r2SCAN+rVV10 run on In₂MoO₄(TeO₃)₂ in No. 14, electron self-trapping finished: energy gain upon self-trapping = 0.64 eV, Ec − Et = 1.56 eV, structural distortion energy ΔE_dist = 0.92 eV, hopping barrier = 0.27 eV